First-principles data

## bare TiN(100) versus amorphous Si3N4 with 4.3 NH2 and 4.3 NH per nm², initial uptake of ZrCl4 after the inhibitor butanethiol (100 Pa; a layer with a one-molecule gap in each cell wherever it stays), precursor at 10 Pa
transition-state theory on optB88-vdW//r2SCAN+rVV10 (no better than guessing on published processes) results
remark: r2SCAN+rVV10 missed its lab check on sticking probabilities; first steps on ideal surfaces, not a film's selectivity; one patch of a glass that a learned potential made; the slab has a lower form; this approach missed its lab check on selectivity; uptake on Si3N4 may be too high; uptake on TiN(100) is rough
log10 of the uptake rate on TiN(100) over that on Si₃N₄ at 150 °C: -13.9
log10 of the uptake rate on TiN(100) over that on Si₃N₄ at 250 °C: -12.2
log10 of the uptake rate on TiN(100) over that on Si₃N₄ at 350 °C: -11.1